Simulation summary

RPBE predicts that a single adatom of Ag at a step of type A (square microfacet) on Co(0001) has a first-neighbour Co distance at the step foot of 2.69 angstrom, a q_Bader at the step foot of -0.07 e and an absolute Hirshfeld spin magnetic moment at the base of the step of 0.01 Bohr magnetons.